DFT results

[HISS] Rh-Cu-Al compound Rh₂CuAl₃ [P4/mmm], (110) slab, 8.3 Å thick: work function Φ = 4.74 eV
[SG4] Y-Ni-Sn compound Y₃NiSn₅ [P-62m], (10-10) slab, 19.9 Å thick: work function Φ = 3.25 eV